Computed values

Crystal & Space group & Method & Result \\
\hline
tetragonal Au3PdSc2 & P4mm, #99 & OFR2 & calculated electronic band gap 0.0 eV \\
K2Ag4BiAs & Pmm2 & PBEsol & E_f -0.1 eV/atom \\